Computed values

## Co(0001) (clean surface), surface Co atom (bonded to 9 Co, and to O of the adsorbate; 0.1 Å above the adsorbate-free surface's top heavy atom; one of 3 alike) beside intact adsorbed OH, at a coverage of 1.19/nm²
r2SCAN+rVV10 results
lower end of the Co–Co bond-length range: 2.41 Å
largest bond length d(Co–Co): 2.58 Å
Co(surface)-O(adsorbate) bond distance: 1.98 Å